formula & symmetry & system & theory & ionization energy [eV] \\
\hline
Cs$_{2}$CaClI$_{3}$(010) slab & Immm, orthorhombic & thickness t = 9.1 Å & GGA-PBEsol & 5.35 \\